Calculated properties

| Compound | Symmetry | System | Functional | Remark | Result |
|---|---|---|---|---|---|
| Mg4InGaBi2N8 | Pm | - | DD-RSH-CAM | - | calculated Eg 1.69 eV |
| CsCaSbBr6 | P312 | - | DFT-PBEsol | - | formation energy -1.52 eV atom⁻¹ |
| triclinic Ag1 Ge1 Hg1 Na1 S1 Se3 | P1, triclinic | ε_biax = -1% in the (010) plane | r²SCAN+D3(BJ) | - | calculated direct gap Eg,dir 0.727 eV |
| rhombohedral ordered Sr0.5Ca0.5Te | R-3m, rhombohedral | - | DFT-HSE06 | - | calculated direct gap Eg,dir 3.387 eV |
| rhombohedral ordered GaP0.125As0.75Sb0.125 | R3m, rhombohedral | - | DFT (LDA) | doubtful: it includes the strain energy of another functional's geometry | formation energy -0.30 eV atom⁻¹ |
| tetragonal Cu1 O1 S1 Y1 | P4/nmm, tetragonal | - | DFT-PBEsol | - | electron effective mass m* 0.31 m₀ |
| rhombohedral Y-Mn-In compound YMn2In | R3m, rhombohedral | - | DFT-r2SCAN | doubtful: it relaxed to a cell whose proportions differ from the given one's by over 8% | calculated Eg 0.00 eV |
| Fr3ScF6 | I4/m | - | DFT-PBEsol | - | cell volume per atom 22.6 Å^3/atom |
| tetragonal lanthanum rhodium zinc germanide La2Rh4ZnGe3 | P-4m2, tetragonal | - | HSEsol | - | DOS within ~0.2 eV of EF 0.540 states/eV per atom |
| monoclinic Ge1 O7 Sc2 Si1 | Cm, monoclinic | (001) plane strained biaxially by -2.25%, remaining dimensions unchanged | AK13 | - | orientationally averaged electronic relative permittivity εr,∞ 3.365; static refractive index n(0) averaged over directions 1.835 |
| orthorhombic Zr-Pb compound Zr3Pb | Cmcm, orthorhombic | - | DFT-r2SCAN | - | Debye temperature from elastic wave velocities 239.2 K |
| rhombohedral C1 Ge1 Si3 | R3m, rhombohedral | - | PET-OMat-S (machine-learned potential) | - | elastic stiffness coefficient c44 56.05 GPa; Poisson's ratio from the Hill-averaged bulk and shear moduli 0.255; calculated Vickers hardness (empirical relation) 8.637 GPa; polycrystalline P-wave velocity 7.184 km/s; transverse acoustic velocity vT in polycrystalline form 4.121 km/s; Debye temperature from elastic wave velocities 533.7 K |